First-principles data

DFT-PBE run on defect pyrochlore CsW2O6, (001) in-plane biaxial strain of +2%, no out-of-plane cell relaxation finished: DOS within ~0.4 eV of EF = 0.504 states/eV per atom, strain energy per atom = 10.59 meV per atom, mean in-plane normal stress in the tension-positive convention = 5.524 GPa
DFT-PBE run on SrMgTi2O6 in I4mm, #107 (remark: doubtful) finished: hole conductivity effective mass (directional harmonic mean) = 1.476 m₀